Relaxed structures from a DFT study of Si on Ge's site in Ge4SeS3 (P-1)

They can include metastable forms and reference structures, such as a clean host or a free molecule. Learned potentials proposed many of the starting structures, and made any amorphous part.

A periodic cell (Ge71S54Se18Si), relaxed in r2SCAN+rVV10:
144
Lattice="6.8548 8.5378 -10.6638 6.9353 8.5062 10.6651 10.3842 -8.4173 -10.6642" pbc="T T T"
Se 17.814 0.813 -17.586
Ge 14.55 1.179 -17.374
Ge 14.255 -0.902 -14.592
Ge 16.483 1.855 -14.59
Ge 13.078 4.747 -14.621
Ge 18.852 4.783 -14.626
Se 14.394 -3.426 -14.395
Se 13.218 2.221 -14.383
Se 18.986 2.251 -14.392
S 16.641 -0.558 -14.259
S 15.449 5.111 -14.321
S 21.223 5.137 -14.325
S 12.584 5.07 -12.255
S 18.361 5.094 -12.257
S 11.477 -3.413 -12.247
S 13.755 -0.589 -12.234
S 10.299 2.243 -12.247
S 16.082 2.277 -12.232
Ge 11.366 -0.99 -11.957
Ge 10.194 4.667 -11.965
Ge 15.97 4.697 -11.96
Ge 13.706 1.831 -11.889
Ge 12.524 7.487 -11.901
Ge 18.303 7.511 -11.906
Ge 15.101 -1.648 -9.466
Ge 10.482 -7.329 -9.414
Ge 12.811 -4.506 -9.36
Ge 9.304 -1.682 -9.417
Ge 11.636 1.141 -9.365
Ge 17.411 1.151 -9.41
Ge 8.13 3.971 -9.424
Ge 13.902 4.004 -9.422
Ge 19.67 4.032 -9.421
Ge 10.459 6.793 -9.363
Ge 16.231 6.826 -9.362
Ge 22.001 6.851 -9.36
S 10.422 -4.913 -9.067
S 12.702 -2.09 -9.087
S 9.248 0.736 -9.071
S 15.028 0.761 -9.098
S 11.527 3.564 -9.079
S 17.301 3.598 -9.088
S 8.069 6.389 -9.073
S 13.842 6.419 -9.072
S 19.614 6.45 -9.07
S 10.353 9.216 -9.078
S 16.124 9.25 -9.074
S 21.897 9.274 -9.076
S 7.558 -4.954 -6.997
S 6.383 0.699 -7.005
S 12.166 0.72 -7.011
S 5.207 6.347 -7.001
S 10.979 6.377 -7.003
S 16.752 6.407 -7.003
Se 9.79 -2.069 -6.929
Se 15.565 -2.033 -6.947
Se 8.61 3.582 -6.933
Se 14.386 3.606 -6.937
Se 20.155 3.642 -6.932
Se 13.203 9.269 -6.928
Se 18.977 9.295 -6.925
Ge 9.931 -4.595 -6.7
Ge 6.524 -1.704 -6.708
Ge 12.305 -1.685 -6.726
Ge 8.755 1.055 -6.704
Ge 14.541 1.076 -6.725
Ge 5.343 3.942 -6.721
Ge 11.119 3.973 -6.713
Ge 16.895 3.999 -6.727
Ge 7.579 6.704 -6.707
Ge 13.35 6.741 -6.705
Ge 19.121 6.766 -6.703
Ge 9.941 9.625 -6.713
Ge 15.712 9.655 -6.707
Ge 8.459 -1.024 -3.95
Ge 14.236 -0.997 -3.955
Ge 5.046 1.872 -3.952
Ge 10.826 1.884 -3.962
Ge 16.596 1.919 -3.963
Ge 7.293 4.629 -3.979
Ge 13.058 4.65 -3.954
Ge 9.636 7.527 -3.986
Ge 15.409 7.571 -3.96
Ge 14.233 13.225 -3.958
Ge 18.819 4.682 -3.948
Ge 11.861 10.308 -3.945
Ge 17.646 10.335 -3.946
Se 5.192 -0.656 -3.727
Se 10.969 -0.642 -3.733
S 13.195 2.247 -3.661
S 18.967 2.28 -3.656
Se 9.797 5.006 -3.739
Se 15.565 5.044 -3.734
S 11.995 7.903 -3.65
S 17.78 7.931 -3.654
Se 14.371 10.695 -3.726
S 16.608 13.585 -3.658
S 7.418 2.236 -3.648
S 2.275 -0.643 -1.582
S 8.045 -0.613 -1.582
S 13.822 -0.589 -1.586
S 4.566 2.203 -1.583
S 10.34 2.207 -1.591
S 16.106 2.239 -1.592
S 6.868 5.131 -1.609
S 12.645 5.058 -1.586
S 9.054 7.84 -1.616
S 14.915 7.891 -1.589
S 11.445 10.706 -1.578
S 13.744 13.541 -1.589
Si 6.798 7.426 -1.385
Ge 2.173 1.782 -1.295
Ge 7.953 1.806 -1.295
Ge 13.718 1.834 -1.302
Ge 12.532 7.478 -1.296
Ge 11.353 13.136 -1.299
Ge 4.484 4.627 -1.241
Ge 10.273 4.622 -1.241
Ge 16.037 4.653 -1.241
Ge 9.062 10.281 -1.24
Ge 14.859 10.309 -1.24
Ge 13.689 15.96 -1.238
Ge 5.874 1.119 1.243
Ge 11.644 1.149 1.249
Ge 8.204 3.938 1.313
Ge 13.97 3.966 1.31
Ge 10.466 6.791 1.256
Ge 12.794 9.614 1.298
S 5.814 3.535 1.589
S 11.58 3.567 1.597
S 8.096 6.355 1.598
S 13.862 6.388 1.59
S 10.407 9.208 1.588
S 12.69 12.038 1.58
S 7.542 9.165 3.645
S 2.949 3.491 3.661
S 8.722 3.521 3.67
Se 10.95 6.41 3.743
Ge 5.32 3.864 3.957
Ge 11.094 3.882 3.969
Ge 7.681 6.771 3.962
Ge 9.905 9.529 3.955
Ge 9.618 7.452 6.716
Se 6.36 7.809 6.935

A periodic cell (Ge71S54Se18Si, charge +2), relaxed in r2SCAN+rVV10:
144
Lattice="6.8548 8.5378 -10.6638 6.9353 8.5062 10.6651 10.3842 -8.4173 -10.6642" pbc="T T T"
Ge 14.556 1.186 -17.393
Ge 14.11 -0.924 -14.605
Ge 16.482 2.026 -14.6
Ge 13.095 4.753 -14.618
Ge 18.878 4.811 -14.639
Se 14.392 -3.414 -14.431
S 16.613 -0.513 -14.429
Se 13.22 2.228 -14.39
Se 18.982 2.263 -14.426
S 15.476 5.079 -14.306
S 21.248 5.138 -14.329
S 12.594 5.071 -12.251
S 18.387 5.079 -12.255
S 11.514 -3.424 -12.247
S 13.8 -0.592 -12.25
S 10.305 2.247 -12.24
S 16.101 2.247 -12.24
Ge 10.204 4.671 -11.984
Ge 11.399 -1.007 -11.94
Ge 13.71 1.836 -11.909
Ge 15.999 4.683 -11.94
Ge 12.543 7.489 -11.906
Ge 18.331 7.503 -11.891
Ge 10.486 -7.319 -9.45
Ge 8.106 3.987 -9.475
Ge 12.828 -4.492 -9.365
Ge 9.306 -1.672 -9.428
Ge 15.113 -1.634 -9.389
Ge 13.905 4.018 -9.4
Ge 19.672 4.031 -9.424
Ge 10.467 6.822 -9.363
Ge 16.237 6.842 -9.366
Ge 22 6.868 -9.398
Ge 11.64 1.155 -9.338
Ge 17.414 1.155 -9.331
S 10.444 -4.905 -9.078
S 12.727 -2.075 -9.075
S 9.249 0.748 -9.055
S 17.305 3.588 -9.072
S 8.085 6.399 -9.094
S 19.62 6.447 -9.081
S 10.371 9.223 -9.097
S 16.136 9.264 -9.091
S 21.906 9.285 -9.092
S 15.017 0.785 -9.036
S 11.524 3.587 -9.025
S 13.841 6.435 -9.048
S 7.563 -4.952 -7.017
S 6.375 0.683 -7.019
S 12.156 0.726 -6.987
S 5.216 6.347 -7.026
S 16.769 6.418 -7.006
Se 9.796 -2.077 -6.936
Se 8.657 3.539 -6.919
Se 14.397 3.627 -6.919
S 11.042 6.369 -6.913
Se 7.451 9.233 -6.948
Se 13.236 9.285 -6.945
Se 18.991 9.303 -6.941
Ge 5.34 3.942 -6.763
Ge 7.567 6.724 -6.768
Ge 9.954 9.649 -6.754
Ge 9.929 -4.593 -6.718
Ge 6.527 -1.723 -6.726
Ge 12.306 -1.681 -6.708
Ge 8.744 0.972 -6.69
Ge 14.533 1.092 -6.676
Ge 16.909 4.012 -6.71
Ge 13.472 6.776 -6.675
Ge 19.133 6.78 -6.717
Ge 15.745 9.67 -6.716
Ge 11.2 3.906 -6.646
Ge 10.001 7.309 -4.697
Ge 7.544 4.365 -4.579
Ge 8.487 -1.045 -3.953
Ge 5.07 1.872 -3.971
Ge 10.867 1.869 -3.973
Ge 16.615 1.911 -3.959
Ge 13.103 4.63 -3.961
Ge 18.809 4.668 -3.965
Ge 15.451 7.563 -3.96
Ge 11.866 10.3 -3.967
Ge 14.254 -0.992 -3.947
Ge 17.652 10.337 -3.938
Ge 14.246 13.233 -3.944
Se 9.902 4.93 -3.804
Se 10.989 -0.658 -3.718
Se 5.199 -0.644 -3.717
S 7.473 2.126 -3.727
S 13.23 2.236 -3.664
S 18.988 2.274 -3.667
Se 15.603 5.04 -3.721
S 12.123 7.886 -3.748
Se 14.366 10.703 -3.721
S 16.624 13.587 -3.657
S 17.83 7.932 -3.638
Si 7.267 7.066 -2.162
S 2.294 -0.642 -1.567
S 8.066 -0.624 -1.578
S 13.846 -0.596 -1.575
S 10.373 2.185 -1.598
S 16.129 2.231 -1.585
S 4.579 2.254 -1.603
S 12.688 5.036 -1.59
S 6.85 5.153 -1.571
S 9.035 7.879 -1.554
S 14.935 7.891 -1.59
S 11.407 10.693 -1.598
S 13.757 13.54 -1.571
Ge 2.184 1.787 -1.309
Ge 7.989 1.801 -1.322
Ge 13.741 1.827 -1.293
Ge 4.382 4.661 -1.285
Ge 12.55 7.448 -1.338
Ge 9.013 10.397 -1.28
Ge 11.359 13.137 -1.307
Ge 10.322 4.594 -1.225
Ge 16.066 4.64 -1.227
Ge 14.864 10.307 -1.248
Ge 13.7 15.968 -1.239
Ge 5.909 1.139 1.23
Ge 11.656 1.158 1.23
Ge 8.216 3.967 1.344
Ge 13.981 3.973 1.286
Ge 10.453 6.791 1.287
Ge 12.79 9.596 1.287
S 5.829 3.553 1.591
S 11.589 3.578 1.57
S 8.094 6.37 1.638
S 13.864 6.394 1.566
S 10.401 9.208 1.59
S 12.695 12.04 1.556
S 2.963 3.495 3.659
S 8.74 3.53 3.681
S 7.554 9.182 3.683
Se 9.788 12.061 3.73
Se 5.183 6.384 3.756
Se 10.959 6.405 3.755
Ge 5.344 3.86 3.962
Ge 11.113 3.881 3.955
Ge 7.694 6.773 3.995
Ge 9.927 9.523 3.963
Ge 9.627 7.46 6.729
Se 6.376 7.806 6.939

A periodic cell (Ge31S24Se8Si, charge +2), relaxed in HSE06:
64
Lattice="2.3529 -11.3034 -0.0003 -11.5463 -0.0593 -0.0006 -3.515 2.8268 -10.6645" pbc="T T T"
Ge -2.335 -1.711 -9.451
Ge -6.84 -7.396 -9.386
Ge -8.053 -1.747 -9.382
Ge -1.144 -7.374 -9.348
Ge -10.336 -4.62 -9.321
Ge -4.546 -4.605 -9.323
Ge -11.498 1.058 -9.335
Ge -5.728 1.107 -9.311
S -9.237 -7.849 -9.083
S -4.668 -2.153 -9.09
S -13.883 0.641 -9.088
S -3.486 -7.803 -8.981
S -12.725 -5.02 -9.011
S -6.944 -4.983 -9.02
S -10.423 -2.197 -9.011
S -8.115 0.675 -9.025
S -9.782 -5.037 -6.978
S -4.034 -4.973 -6.972
S -5.185 0.665 -6.985
Se -6.387 -7.771 -6.897
Se -0.585 -7.773 -6.878
Se -7.546 -2.126 -6.899
Se -1.74 -2.138 -6.897
S -10.899 0.607 -6.899
Ge -2.834 1.027 -6.753
Ge -9.626 -7.416 -6.737
Ge -7.402 -4.664 -6.666
Ge -1.668 -4.685 -6.665
Ge -5.048 -1.74 -6.742
Ge -8.483 1.027 -6.671
Ge -3.888 -7.366 -6.638
Ge -10.739 -1.843 -6.637
Ge -9.542 -9.777 -4.655
Ge -2.81 -1.365 -4.508
Ge -11.029 -3.881 -3.966
Ge -8.843 -1.163 -3.965
Ge -4.319 -9.516 -3.922
Ge -7.706 -6.783 -3.93
Ge -1.927 -6.564 -3.9
Ge -5.28 -3.841 -3.946
Se -12.004 -0.854 -3.772
S -7.42 -9.202 -3.691
S -1.8 -9.106 -3.705
Se -10.963 -6.412 -3.746
Se -5.21 -6.353 -3.68
S -2.854 -3.63 -3.691
S -8.661 -3.549 -3.652
Se -6.354 -0.7 -3.745
Si -0.719 -9.94 -2.147
S -4.622 -9.162 -1.571
S -8.138 -6.364 -1.571
S 0.055 -3.525 -1.568
S -5.763 -3.447 -1.589
S -9.188 -0.733 -1.576
S 1.04 -9.121 -1.514
S -2.293 -6.308 -1.534
S -3.484 -0.555 -1.549
Ge -6.991 -9.625 -1.275
Ge 1.005 -6.602 -1.274
Ge -8.155 -3.924 -1.306
Ge -2.349 -3.886 -1.283
Ge -5.954 -1.027 -1.282
Ge -4.683 -6.731 -1.199
Ge -11.55 -1.169 -1.197

A periodic cell (Ge31S24Se8Si, charge +1, net moment 1 μB), relaxed in HSE06:
64
Lattice="2.3529 -11.3034 -0.0003 -11.5463 -0.0593 -0.0006 -3.515 2.8268 -10.6645" pbc="T T T"
Ge -6.841 -7.367 -9.458
Ge -1.073 -7.411 -9.366
Ge -4.578 -4.619 -9.406
Ge -8.045 -1.769 -9.405
Ge -2.267 -1.757 -9.403
Ge -11.448 1.019 -9.359
Ge -10.311 -4.633 -9.346
Ge -5.677 1.039 -9.324
S -9.201 -7.859 -9.093
S -3.425 -7.855 -9.05
S -12.692 -5.051 -9.051
S -6.955 -4.978 -9.063
S -10.417 -2.213 -9.069
S -4.642 -2.197 -9.097
S -13.846 0.608 -9.089
S -8.076 0.649 -9.074
S -4.019 -5.017 -7.068
Se -6.355 -7.785 -6.981
S -9.774 -5.047 -7.005
S -10.936 0.614 -7.017
S -5.141 0.622 -6.998
Se -0.553 -7.792 -6.897
Se -7.544 -2.128 -6.92
Se -1.773 -2.123 -6.919
Ge -9.586 -7.44 -6.723
Ge -3.856 -7.401 -6.713
Ge -7.411 -4.658 -6.691
Ge -1.661 -4.655 -6.715
Ge -10.794 -1.788 -6.713
Ge -5.025 -1.783 -6.727
Ge -8.566 0.997 -6.734
Ge -2.768 0.984 -6.739
Ge -9.918 -9.569 -4.005
Ge -11.082 -3.874 -3.952
Ge -8.863 -1.125 -3.963
Ge -3.04 -1.12 -4.035
Ge -4.192 -9.509 -3.913
Ge -7.747 -6.745 -3.918
Ge -1.937 -6.682 -3.891
Ge -5.334 -3.828 -3.928
Se -10.975 -6.408 -3.711
Se -5.229 -6.357 -3.718
Se -12.108 -0.774 -3.716
Se -6.355 -0.716 -3.706
S -7.6 -9.145 -3.604
S -8.712 -3.518 -3.639
S -2.948 -3.486 -3.62
S -1.789 -9.123 -3.522
S -4.671 -9.151 -1.587
S 1.022 -9.149 -1.587
S -8.139 -6.333 -1.557
S -2.337 -6.291 -1.552
S -5.806 -3.478 -1.566
S -0.003 -3.505 -1.583
S -9.241 -0.701 -1.59
S -3.482 -0.57 -1.59
Si -1.091 -9.693 -1.518
Ge -7.029 -9.594 -1.253
Ge -8.208 -3.898 -1.282
Ge -2.398 -3.88 -1.263
Ge -4.724 -6.724 -1.24
Ge 1.028 -6.649 -1.224
Ge -11.592 -1.154 -1.203
Ge -5.91 -1.07 -1.223

A periodic cell (Ge31S24Se8Si), relaxed in HSE06:
64
Lattice="2.3529 -11.3034 -0.0003 -11.5463 -0.0593 -0.0006 -3.515 2.8268 -10.6645" pbc="T T T"
Ge -6.846 -7.419 -9.458
Ge -1.091 -7.399 -9.399
Ge -10.304 -4.637 -9.371
Ge -4.529 -4.63 -9.418
Ge -8.037 -1.764 -9.418
Ge -2.277 -1.74 -9.417
Ge -11.481 1.024 -9.364
Ge -5.697 1.053 -9.353
S -9.239 -7.87 -9.086
S -3.458 -7.839 -9.064
S -12.69 -5.041 -9.07
S -6.912 -5.012 -9.099
S -10.405 -2.218 -9.081
S -4.636 -2.184 -9.088
S -13.869 0.618 -9.075
S -8.087 0.65 -9.071
S -9.752 -5.04 -7.031
S -3.995 -5.013 -7.04
S -10.938 0.617 -7.022
S -5.163 0.64 -7.011
Se -6.359 -7.798 -6.945
Se -0.585 -7.771 -6.919
Se -7.531 -2.154 -6.939
Se -1.764 -2.12 -6.938
Ge -9.613 -7.437 -6.73
Ge -3.854 -7.401 -6.709
Ge -7.379 -4.684 -6.73
Ge -1.638 -4.648 -6.713
Ge -10.797 -1.782 -6.723
Ge -5.016 -1.764 -6.732
Ge -8.569 0.989 -6.712
Ge -2.795 1.005 -6.715
Ge -9.916 -9.561 -3.988
Ge -11.079 -3.89 -3.965
Ge -5.315 -3.86 -3.952
Ge -8.857 -1.136 -3.959
Ge -3.073 -1.098 -3.981
Ge -4.131 -9.511 -3.932
Ge -7.691 -6.781 -3.945
Ge -1.914 -6.753 -3.924
Se -10.949 -6.42 -3.738
Se -5.182 -6.384 -3.715
Se -12.114 -0.775 -3.741
Se -6.348 -0.731 -3.732
S -7.561 -9.177 -3.633
S -1.751 -9.159 -3.581
S -8.711 -3.532 -3.648
S -2.947 -3.487 -3.64
S -4.629 -9.185 -1.58
S 1.05 -9.17 -1.63
S -8.099 -6.354 -1.587
S -2.299 -6.304 -1.571
S -5.788 -3.509 -1.593
S -0.011 -3.503 -1.601
S -9.25 -0.701 -1.598
S -3.484 -0.565 -1.618
Si -1.205 -9.578 -1.383
Ge -7.011 -9.589 -1.29
Ge -10.48 -6.787 -1.254
Ge -8.183 -3.927 -1.294
Ge -2.4 -3.892 -1.295
Ge -4.67 -6.765 -1.233
Ge -11.615 -1.148 -1.249
Ge -5.859 -1.084 -1.247

A periodic cell (Ge31S24Se8Si, charge +2), relaxed in DD-RSH-CAM:
64
Lattice="2.3529 -11.3034 -0.0003 -11.5463 -0.0593 -0.0006 -3.515 2.8268 -10.6645" pbc="T T T"
Ge -2.336 -1.712 -9.468
Ge -6.842 -7.395 -9.396
Ge -1.146 -7.375 -9.355
Ge -8.054 -1.746 -9.393
Ge -10.334 -4.622 -9.328
Ge -4.545 -4.607 -9.329
Ge -11.495 1.055 -9.346
Ge -5.726 1.105 -9.315
S -9.239 -7.849 -9.087
S -4.671 -2.154 -9.093
S -13.883 0.642 -9.094
S -3.488 -7.804 -8.982
S -12.726 -5.02 -9.015
S -6.947 -4.981 -9.023
S -10.424 -2.199 -9.015
S -8.116 0.676 -9.031
S -9.782 -5.038 -6.977
S -4.034 -4.973 -6.971
S -5.185 0.665 -6.983
Se -6.39 -7.769 -6.898
Se -0.586 -7.773 -6.875
Se -7.549 -2.124 -6.9
Se -1.74 -2.136 -6.903
S -10.897 0.605 -6.903
Ge -2.831 1.023 -6.752
Ge -9.622 -7.418 -6.734
Ge -7.4 -4.664 -6.662
Ge -1.667 -4.685 -6.663
Ge -5.046 -1.741 -6.738
Ge -8.481 1.025 -6.669
Ge -3.888 -7.366 -6.633
Ge -10.736 -1.846 -6.632
Ge -9.545 -9.774 -4.663
Ge -2.813 -1.362 -4.514
Ge -11.031 -3.879 -3.969
Ge -8.844 -1.161 -3.969
Ge -4.32 -9.512 -3.925
Ge -7.709 -6.782 -3.932
Ge -1.93 -6.564 -3.904
Ge -5.281 -3.839 -3.947
Se -12.004 -0.853 -3.766
S -7.422 -9.2 -3.689
S -1.798 -9.107 -3.708
Se -10.962 -6.415 -3.746
Se -5.211 -6.354 -3.677
S -2.854 -3.632 -3.691
S -8.661 -3.548 -3.652
Se -6.352 -0.7 -3.743
Si -0.722 -9.937 -2.142
S -4.621 -9.162 -1.567
S -8.137 -6.365 -1.566
S 0.056 -3.527 -1.563
S -5.761 -3.447 -1.583
S -9.186 -0.732 -1.574
S 1.042 -9.123 -1.511
S -2.291 -6.309 -1.529
S -3.48 -0.555 -1.544
Ge -6.991 -9.622 -1.267
Ge 1.003 -6.605 -1.266
Ge -8.154 -3.923 -1.301
Ge -2.351 -3.885 -1.277
Ge -5.949 -1.023 -1.272
Ge -4.681 -6.731 -1.187
Ge -11.55 -1.168 -1.184

A periodic cell (Ge31S24Se8Si, charge +1, net moment 1 μB), relaxed in DD-RSH-CAM:
64
Lattice="2.3529 -11.3034 -0.0003 -11.5463 -0.0593 -0.0006 -3.515 2.8268 -10.6645" pbc="T T T"
Ge -6.841 -7.364 -9.5
Ge -1.07 -7.413 -9.383
Ge -10.307 -4.64 -9.358
Ge -4.578 -4.623 -9.438
Ge -8.038 -1.772 -9.416
Ge -2.265 -1.762 -9.414
Ge -11.434 1.008 -9.367
Ge -5.659 1.025 -9.328
S -9.192 -7.871 -9.097
S -12.685 -5.057 -9.052
S -6.951 -4.983 -9.083
S -10.414 -2.218 -9.075
S -4.644 -2.196 -9.106
S -13.832 0.606 -9.09
S -8.059 0.647 -9.071
S -3.415 -7.869 -9.042
S -4.011 -5.02 -7.084
Se -6.341 -7.799 -7.017
S -9.762 -5.054 -7.008
S -10.918 0.609 -7.019
S -5.126 0.62 -6.995
Se -0.541 -7.794 -6.908
Se -7.539 -2.138 -6.922
Se -1.77 -2.121 -6.917
Ge -9.572 -7.446 -6.72
Ge -3.847 -7.398 -6.702
Ge -7.397 -4.671 -6.691
Ge -1.659 -4.655 -6.703
Ge -10.784 -1.795 -6.713
Ge -5.012 -1.789 -6.728
Ge -8.549 0.985 -6.723
Ge -2.752 0.98 -6.727
Ge -9.946 -9.558 -4.001
Ge -11.091 -3.867 -3.955
Ge -8.866 -1.124 -3.968
Ge -3.046 -1.112 -4.031
Ge -4.188 -9.5 -3.92
Ge -7.764 -6.741 -3.917
Ge -1.96 -6.692 -3.89
Ge -5.337 -3.822 -3.933
Se -10.989 -6.403 -3.709
Se -5.237 -6.358 -3.717
Se -12.112 -0.762 -3.701
Se -6.357 -0.712 -3.699
S -7.62 -9.141 -3.597
S -8.716 -3.519 -3.645
S -2.951 -3.487 -3.624
S -1.807 -9.115 -3.495
S -4.684 -9.142 -1.585
S 1.001 -9.147 -1.594
S -8.15 -6.329 -1.553
S -5.803 -3.477 -1.559
S -0.005 -3.511 -1.575
S -9.242 -0.689 -1.591
S -3.482 -0.551 -1.6
S -2.35 -6.284 -1.547
Si -1.149 -9.651 -1.429
Ge -8.215 -3.889 -1.28
Ge -2.408 -3.868 -1.26
Ge -7.039 -9.585 -1.246
Ge -4.736 -6.717 -1.228
Ge 1.015 -6.669 -1.221
Ge -11.586 -1.158 -1.186
Ge -5.878 -1.064 -1.216

A periodic cell (Ge31S24Se8Si), relaxed in DD-RSH-CAM:
64
Lattice="2.3529 -11.3034 -0.0003 -11.5463 -0.0593 -0.0006 -3.515 2.8268 -10.6645" pbc="T T T"
Ge -6.844 -7.421 -9.471
Ge -1.088 -7.398 -9.408
Ge -10.299 -4.636 -9.372
Ge -4.521 -4.634 -9.425
Ge -8.032 -1.769 -9.426
Ge -2.276 -1.745 -9.427
Ge -11.475 1.024 -9.367
Ge -5.693 1.053 -9.354
S -9.236 -7.868 -9.085
S -3.455 -7.837 -9.069
S -12.686 -5.042 -9.076
S -6.904 -5.018 -9.099
S -10.403 -2.215 -9.084
S -4.636 -2.188 -9.087
S -13.865 0.613 -9.074
S -8.083 0.646 -9.075
S -9.755 -5.043 -7.026
S -3.996 -5.016 -7.04
S -10.938 0.612 -7.018
S -5.164 0.639 -7.006
Se -6.356 -7.788 -6.948
Se -0.585 -7.767 -6.919
Se -7.53 -2.148 -6.937
Se -1.763 -2.115 -6.937
Ge -9.609 -7.44 -6.723
Ge -3.844 -7.406 -6.707
Ge -7.381 -4.68 -6.728
Ge -1.636 -4.647 -6.715
Ge -10.79 -1.787 -6.718
Ge -5.013 -1.765 -6.726
Ge -8.568 0.992 -6.713
Ge -2.795 1.008 -6.712
Ge -9.924 -9.558 -3.994
Ge -11.081 -3.888 -3.971
Ge -5.317 -3.859 -3.956
Ge -8.868 -1.13 -3.966
Ge -3.086 -1.095 -3.988
Ge -4.129 -9.514 -3.936
Ge -7.699 -6.775 -3.95
Ge -1.916 -6.752 -3.929
Se -10.951 -6.418 -3.738
Se -5.181 -6.39 -3.714
S -8.712 -3.526 -3.651
Se -12.122 -0.78 -3.735
Se -6.356 -0.737 -3.726
S -7.566 -9.174 -3.635
S -1.746 -9.16 -3.575
S -2.947 -3.486 -3.642
S -4.625 -9.179 -1.581
S 1.041 -9.167 -1.629
S -8.099 -6.359 -1.581
S -2.301 -6.31 -1.569
S -5.788 -3.508 -1.591
S -0.014 -3.506 -1.601
S -9.246 -0.698 -1.596
S -3.486 -0.56 -1.614
Si -1.208 -9.577 -1.376
Ge -7.008 -9.584 -1.287
Ge -8.183 -3.931 -1.294
Ge -2.404 -3.896 -1.291
Ge -10.482 -6.784 -1.25
Ge -4.674 -6.761 -1.219
Ge -11.612 -1.15 -1.239
Ge -5.862 -1.086 -1.238
